Simulation summary

## K2Cd2SPo2 (C2/m)
HSE06 results
formation energy: -0.84 eV per atom

## ReSn2S2Se4 (P3m1)
r2SCAN+rVV10 results
formation energy: -0.31 eV per atom

## Hf6Mo3TlIn2 (Cmmm, no. 65)
LDA results
remark: doubtful: it includes the strain energy of another functional's geometry
formation energy: -0.21 eV per atom

## RuRh3Al4 (P4/mmm)
MACE-MPA-0 (machine-learned potential) results
formation energy: -1.02 eV per atom

## Cs2SiCl5Br (I4mm)
PET-OMat-S+D3(BJ) (machine-learned potential) results
formation energy: -1.81 eV per atom

## YZn3Ru2 (Cmmm, no. 65)
r2SCAN+rVV10 results
formation energy: -0.24 eV per atom

## LaIr3Pt2 (P6/mmm, no. 191)
MS-PBEl results
formation energy: -0.50 eV per atom

## MgSnN2 (I-42d, no. 122)
PET-OMat-S (machine-learned potential) results
formation energy: -0.39 eV per atom

## YPdZnGa2 (I-4m2)
MACE-MPA-0 (machine-learned potential) results
formation energy: -0.63 eV per atom

## ordered HfSn0.5Ge0.5O4 (Cmm2, no. 35)
PBEsol results
formation energy: -2.56 eV per atom

## YZrZn6 (P-6m2)
r2SCAN results
formation energy: -0.32 eV per atom

## Sc4Ga3N7 (R3m, no. 160)
r2SCAN results
formation energy: -1.30 eV per atom